Computed values

RbO2Cl in No. 63 / PBEsol / cell volume per atom 20.0 Å³ per atom
Mg2H2O3 in No. 164 / r²SCAN+D3(BJ) / cell volume per atom 8.3 Å³ per atom
HgZn5Te6 in No. 21 / HSE06 / calculated band-gap energy 1.74 eV
Rb2MnI4 in No. 139 / r2SCAN / cell volume per atom 43.4 Å³ per atom
Al3AsSb2 in No. 119, -3.6% (001) biaxial strain / r2SCAN / cell volume per atom 26.1 Å³ per atom
Au3GeS4 in No. 121 / HSE06 / calculated band-gap energy 0.00 eV
ordered W0.5Mo0.5 in No. 146 / PBEsol / density of states within about 0.2 eV of the Fermi energy 0.430 states/eV per atom
CaMg4Ge3 in No. 123 / vdW-DF-C09 / cell volume per atom 22.0 Å³ per atom
InAl2 in No. 12 / PBEsol / ρ 4.810 g/cm^3 / mean NN distance 2.874 angstrom / cell length a 4.284 angstrom / b 4.258 angstrom / c-axis lattice parameter 6.643 angstrom / β angle of the conventional unit cell 105.9 deg
Hf2Si in No. 140 / HSE06 / cell volume per atom 18.7 Å³ per atom
tetragonal copper nitroprusside (FeCuC5N6O), -2.4% (001) biaxial strain / DSH / highest spin magnetic moment among all atomic sites 1.107 μ_B
La2NiAg in No. 123 / vdW-DF-cx (remark: doubtful: it includes the strain energy of another functional's geometry) / E_form -0.12 eV atom⁻¹
Cd4HgZnTe6 in No. 156 / Stillinger-Weber (force field) (remark: without LO-TO splitting) / highest-frequency Γ mode without LO–TO splitting 259 cm⁻¹
Y2ZrScP2 in Immm, +0.8% biaxial strain in the (001) plane / PBEsol / density of states within about 0.2 eV of the Fermi energy 1.090 states/eV per atom / ΔE vs. the undeformed cell 1.579 meV/atom / mean in-plane stress σ∥ (positive = tensile) 1.484 GPa
ordered In0.5Al0.5O in No. 33 / PBEsol / cell volume per atom 15.8 Å³ per atom
RbCl2F in P4/mmm, +1% uniaxial strain along [100], other dimensions held / PBEsol (remark: without LO-TO splitting) / highest-frequency Γ mode without LO–TO splitting 441 cm⁻¹
Sc2RhZn3 in No. 166 / PET-OMat-S (machine-learned potential) / E_form -0.52 eV atom⁻¹
Cs3NaSe in No. 221 / SOGGA / polycrystalline shear modulus in the Voigt-Reuss-Hill approximation 3.86 GPa / Hill-averaged Young's modulus 9.89 GPa / single-crystal elastic constant C11 19.46 GPa / single-crystal elastic constant C12 1.60 GPa / single-crystal elastic constant C44 2.02 GPa
Ag2WSe4 in No. 121 / r²SCAN+rVV10 (remark: without LO-TO splitting) / highest-frequency Γ mode without LO–TO splitting 288 cm⁻¹
Mg3GeN in No. 221 / PBEsol / minimum optical phonon frequency ω_min at the Γ point (imaginary modes negative) 162.1 cm⁻¹
RbICl in No. 1, constrained to the KICl lattice / HISS / calculated minimum direct band gap 3.444 eV
Zr2In in No. 194 / GAM / density of states within about 0.2 eV of the Fermi energy 1.147 states/eV per atom / polycrystalline shear modulus in the Voigt-Reuss-Hill approximation 58.95 GPa / Hill-averaged Young's modulus 147.7 GPa / single-crystal elastic constant C11 189.2 GPa / single-crystal elastic constant C12 83.39 GPa / single-crystal elastic constant C13 34.51 GPa
In4Al3P4Sb3 in R3m / AK13 / calculated band-gap energy 0.49 eV
CuPt-ordered GaP0.5As0.5 / GFN1-xTB (tight binding) / cell volume per atom 23.2 Å³ per atom